First-principles data

When gadolinium and niobium co-doped Hf0.5Zr0.5O2, monoclinic P21/c polymorph, 12.5% and 12.5% of cation sites respectively (fully relaxed, single Hf12Zr12Gd4Nb4O64 SQS) is calculated with r2SCAN (remark: not checked against measurements), the energy difference from the polar Pca2_1 phase, E − E(Pca2_1) is -29.0 meV per formula unit.
We ran harmonic transition-state theory on rev-vdW-DF2 on the reaction Mo(CH2CHCH2)Cp(CO)2* → Mo(CH2CHCH2)Cp(CO)* + CO* on Mo(110) precovered with 1.1 (Cp) per nm² (1.75 nm² cell) (remark: this method missed its lab check on clean surfaces' barriers; may be too fast, as any rise to the separated fragments isn't counted) and found that its log10(reaction probability per collision from the gas) at 300 °C, site blocking by the layer ignored is 0.0.
We ran LAK on r2SCAN geometries on an In atom (bonded to 6 O; 3.39 Å from the defect) at interstitial H (charge -1; as a hydroxyl; nearest metals In at 2.7 Å, In at 2.8 Å, In at 2.9 Å, Ga at 2.9 Å and Ga at 2.9 Å) in amorphous In-Ga-Zn-O (In:Ga:Zn = 2:1:1) (remark: such values missed their lab check, which had only other elements; a learned potential made the glass; metals trap two of the electrons, and in HSE06 such forms are almost never as stable as charge +1; includes a lasting rearrangement of the glass; the sign means little, as η is near 1) and found that its QCC C_Q for In-115 is -153 MHz.
When aqueous [In(C2O4)2(H2O)2]⁻ (distorted octahedral, singlet, ligand bound by 4 carboxyl O; ligand, in any protonation state: oxalate) is calculated with B3LYP-D4/C-PCM with no outer waters, the maximum harmonic frequency ω_max is 3801 cm⁻¹.
When the gas-phase protolysis Ru(C2H5)Cp(CO)2 + N2H4 → Ru(NH2NH)(C2H5)(CO)2 + CpH is calculated with ωB97X-D3(BJ), the Ru–N internuclear separation for the new bond in the first-listed product is 2.00 Å, the Mayer bond order (MBO) of the newly formed Ru–N bond in the first product is 1.11, the Hirshfeld charge of Ru in the first product is 0.35 e, the distance between the newly bonded H and C atoms in the second product is 1.11 Å and the Mayer bond order of the new H-C bond in the second product is 0.92.
We ran LC-ωPBE-D3(BJ)/SMD//B3LYP-D4 with no outer waters on the aqueous conversion of [NbOF3(OH)(H2O)]⁻ (distorted octahedral, singlet) to [NbOF3(OH)]⁻ (square pyramidal, singlet) (balanced with H2O(l)) (remark: not checked against measurements) and found that its standard ΔG at 25 °C is 2.4 kJ/mol.
When HfCl4 on hydroxylated α-Al2O3(0001) with 15.3 bridging OH per nm² (associative (non-dissociative) adsorption at 0.73 nm⁻²) is calculated with RPA+rSE@PBEsol//r2SCAN+rVV10 (remark: not checked against measurements), the E_slab+ads − E_slab − E_ads,free is -2.64 eV.
We ran r2SCAN on one impact of a neutral 6.8 eV Xe atom on bare Pt(111) slab (incident axis tilted 45° from the surface normal, two top-layer Pt atoms 1.17 and 1.94 Å off axis, slab T = 0 K, at the time step of largest force on the projectile) (remark: not checked against measurements; one trajectory, not a mean) and found that its E_pot − E_pot(slab at rest, projectile at ∞) is 3.05 eV.